Crystal  Symmetry  Functional  Result
Be2PoTe  P3m1  r2SCAN with spin-orbit coupling  r²SCAN spin-splitting energy ΔE at the VBM 0.000 meV; Rashba parameter at the VBM (r2SCAN) 0.01 eV Å; CB-edge spin splitting Δ_c from r2SCAN 5 meV; α_R (CBM, r2SCAN) 0.32 eV Å; fraction of the CBM spin texture along a single axis (r2SCAN) 98 %
LiBiMgCl6  R3  r2SCAN with spin-orbit coupling  r²SCAN spin-splitting energy ΔE at the VBM 5 meV; CB-edge spin splitting Δ_c from r2SCAN 0.000 meV; α_R (CBM, r2SCAN) 0.03 eV Å; valence-band-edge valley splitting calculated with r²SCAN 5 meV
Be9Te6Se2Br2  Pmm2  r2SCAN with spin-orbit coupling  r²SCAN spin-splitting energy ΔE at the VBM 0.000 meV; Rashba parameter at the VBM (r2SCAN) 0.03 eV Å; CB-edge spin splitting Δ_c from r2SCAN 0.000 meV; α_R (CBM, r2SCAN) 0.01 eV Å; valence-band-edge valley splitting calculated with r²SCAN 0.000 meV
Na2SnCl6  R3  r2SCAN with spin-orbit coupling  r²SCAN spin-splitting energy ΔE at the VBM 19 meV; CB-edge spin splitting Δ_c from r2SCAN 0.000 meV; α_R (CBM, r2SCAN) 0.00 eV Å; valence-band-edge valley splitting calculated with r²SCAN 19 meV